| formula | space group | system | theory | remark | result |
|---|---|---|---|---|---|
| face-centered cubic Au | - | - | PW91 | doubtful | electronic DOS in a window of about ±0.4 eV centered on the Fermi energy 0.229 states/eV per atom |
| cubic PdAl2O4 | Fd-3m | - | revPBE | - | electronic DOS in a window of about ±0.4 eV centered on the Fermi energy 0.603 states/eV per atom |
| RhNiPb4 | I422 | - | GGA-PBE | - | electronic DOS in a window of about ±0.4 eV centered on the Fermi energy 0.663 states/eV per atom; polycrystalline shear modulus in the Voigt-Reuss-Hill approximation 27.27 GPa; E_VRH 72.76 GPa; C11 119.4 GPa; C12 48.15 GPa; C13 52.12 GPa |
| tetragonal Lu2CoGa8 | P4/mmm | - | WC | - | electronic DOS in a window of about ±0.4 eV centered on the Fermi energy 0.356 states/eV per atom |
| hexagonal NbAl5 | P6322 | - | GGA-PBE | doubtful | electronic DOS in a window of about ±0.4 eV centered on the Fermi energy 0.505 states/eV per atom |
| orthorhombic HfTa2ZrSi4 | Pmm2 | Nb atom occupying a Ta lattice site (site 1 of 2), 12.5% niobium, +2% biaxial epitaxial strain on (001), i.e. {10-10} referred to the hexagonal parent cell | GGA-PBE | - | electronic DOS in a window of about ±0.4 eV centered on the Fermi energy 0.458 states/eV per atom |
| cubic TiWCu4 | F-43m | Ta atom occupying a W lattice site, 12.5% Ta doping | GGA-PBE | - | electronic DOS in a window of about ±0.4 eV centered on the Fermi energy 1.106 states/eV per atom; spin polarisation near the Fermi level -9.71 %; total spin magnetic moment of the cell 14.2 μ_B; maximum atom-resolved spin moment 0.718 μ_B |
| orthorhombic LaGa2 | Cmmm | neutral Ga vacancy defect, biaxial ε∥ = -2.4% on (11-20), 24 atoms/cell | r²SCAN | - | electronic DOS in a window of about ±0.4 eV centered on the Fermi energy 0.584 states/eV per atom |
| HfTi3Si8 | C222 | - | GGA-PBEsol | - | electronic DOS in a window of about ±0.4 eV centered on the Fermi energy 0.359 states/eV per atom |
| Sn2Ge3Si7 | P3m1 | Sb substituting for Sn (next to 4 Si), 1 in 6 | SCAN | - | electronic DOS in a window of about ±0.4 eV centered on the Fermi energy 0.189 states/eV per atom |
| NiAs-type TiS | - | - | GGA-PBEsol | - | electronic DOS in a window of about ±0.4 eV centered on the Fermi energy 0.559 states/eV per atom |
| A15 Cr3Ge | - | vanadium atom occupying a Cr lattice site, 16.7% V doping | GGA-PBE | - | electronic DOS in a window of about ±0.4 eV centered on the Fermi energy 0.707 states/eV per atom |
| orthorhombic B4N3As | Pmm2 | Ge atom occupying a B lattice site (next to 4 N), 6.25% Ge doping | r²SCAN | doubtful | electronic DOS in a window of about ±0.4 eV centered on the Fermi energy 0.068 states/eV per atom |
| trigonal Sn2S3Te | P3m1 | neutral S vacancy defect (site 1 of 3), cell size N_atoms = 24 | rev-vdW-DF2 | - | electronic DOS in a window of about ±0.4 eV centered on the Fermi energy 0.283 states/eV per atom |
| trigonal TiMoSe2Te2 | P3m1 | - | PBE+rVV10L | - | electronic DOS in a window of about ±0.4 eV centered on the Fermi energy 0.425 states/eV per atom |
| NbMoSe4 | P-6m2 | S substituting for Se (next to 3 Nb), 1 in 16 | rev-vdW-DF2 | doubtful | electronic DOS in a window of about ±0.4 eV centered on the Fermi energy 0.389 states/eV per atom |